DFT results

GGA-PBEsol gives monoclinic ordered MgSe₀.₇₅Te₀.₂₅ (Cm, monoclinic) ([010] axis strained uniaxially by +1%) a volume of 27.9 Å³/atom.
rVV10 predicts that trigonal MoSe₃TeZr (P3m1, trigonal) (under biaxial strain of -0.5% in the (0001) plane) has a volume of 24.5 Å³/atom.